First-principles data

compound	symmetry	theory	remark	ΔH$_{f}$ [eV per atom]
orthorhombic ZnGa$_{5}$	Cmmm	SevenNet-0 (machine-learned potential)	doubtful: it relaxed to a cell whose proportions differ from the given one's by over 8%	0.04
tetragonal Y$_{3}$ZnN	P4/mmm	SCAN+rVV10	-	-0.90